{"compound": "Sc2Ni3Zn", "space_group": "P63/mmc", "method": "r2SCAN", "electric field gradient Vzz at Sc [×10²¹ V/m²]": -0.01, "electric field gradient Vzz at Ni [×10²¹ V/m²]": -3.34, "asymmetry parameter of the electric field gradient at Ni": 0.01, "magnitude of e²qQ/h at the Ni site [MHz]": 13.1, "highest-frequency Ni NQR line [MHz]": 6.54, "electric field gradient Vzz at Zn [×10²¹ V/m²]": -4.46}
{"compound": "Ag3SbSe4", "space_group": "Pmn21", "method": "r²SCAN+rVV10", "electric field gradient Vzz at Sb [×10²¹ V/m²]": -0.86, "asymmetry parameter of the electric field gradient at Sb": 0.74, "magnitude of e²qQ/h at the Sb site [MHz]": 11.3, "highest-frequency Sb NQR line [MHz]": 3.13}
{"compound": "K2UO2S2", "space_group": "C2/m", "method": "r2SCAN", "electric field gradient Vzz at O [×10²¹ V/m²]": 0.98, "asymmetry parameter of the electric field gradient at O": 0.68, "magnitude of e²qQ/h at the O site [MHz]": 0.607, "highest-frequency O NQR line [MHz]": 0.169, "electric field gradient Vzz at S [×10²¹ V/m²]": -5.04, "asymmetry parameter of the electric field gradient at S": 0.07}
{"compound": "CuIn3P2Te2", "space_group": "P-4m2", "method": "r²SCAN+rVV10", "electric field gradient Vzz at Te [×10²¹ V/m²]": -26.4, "asymmetry parameter of the electric field gradient at Te": 0.16}
{"compound": "CuV5O12", "space_group": "C2", "method": "r²SCAN+U", "electric field gradient Vzz at Cu [×10²¹ V/m²]": 2.38, "asymmetry parameter of the electric field gradient at Cu": 0.70, "magnitude of e²qQ/h at the Cu site [MHz]": 12.7, "highest-frequency Cu NQR line [MHz]": 6.82}
{"compound": "FrEuMnSe3", "space_group": "Cmcm", "method": "r²SCAN+rVV10", "electric field gradient Vzz at Mn [×10²¹ V/m²]": -3.97, "asymmetry parameter of the electric field gradient at Mn": 0.16, "magnitude of e²qQ/h at the Mn site [MHz]": 31.7, "highest-frequency Mn NQR line [MHz]": 9.45}
{"compound": "LiYSiO4", "space_group": "Pnma", "method": "r2SCAN", "electric field gradient Vzz at Si [×10²¹ V/m²]": -2.66, "asymmetry parameter of the electric field gradient at Si": 0.78}
{"compound": "ordered Mg0.5Zn0.5Pt3", "space_group": "P4/mmm", "method": "r2SCAN", "electric field gradient Vzz at Mg [×10²¹ V/m²]": 0.00, "electric field gradient Vzz at Zn [×10²¹ V/m²]": 0.00}
{"compound": "CdCN2", "space_group": "R-3m", "method": "r2SCAN", "electric field gradient Vzz at Cd [×10²¹ V/m²]": 4.16, "asymmetry parameter of the electric field gradient at Cd": 0.00, "electric field gradient Vzz at C [×10²¹ V/m²]": -4.15, "asymmetry parameter of the electric field gradient at C": 0.00, "electric field gradient Vzz at N [×10²¹ V/m²]": 1.31, "asymmetry parameter of the electric field gradient at N": 0.00}
{"compound": "Er7Ni2Te2", "space_group": "Imm2", "method": "r2SCAN", "electric field gradient Vzz at Ni [×10²¹ V/m²]": 5.63, "asymmetry parameter of the electric field gradient at Ni": 0.08, "magnitude of e²qQ/h at the Ni site [MHz]": 22.1, "highest-frequency Ni NQR line [MHz]": 11.0}
{"compound": "Bi12GeO20", "space_group": "I23", "method": "r2SCAN", "electric field gradient Vzz at Bi [×10²¹ V/m²]": -62.9, "asymmetry parameter of the electric field gradient at Bi": 0.18, "magnitude of e²qQ/h at the Bi site [MHz]": 641, "highest-frequency Bi NQR line [MHz]": 107, "electric field gradient Vzz at Ge [×10²¹ V/m²]": 0.00}
{"compound": "NaTi3F10", "space_group": "Fdd2", "method": "r²SCAN+U", "electric field gradient Vzz at Na [×10²¹ V/m²]": -2.30, "asymmetry parameter of the electric field gradient at Na": 0.12, "magnitude of e²qQ/h at the Na site [MHz]": 5.77, "highest-frequency Na NQR line [MHz]": 2.89}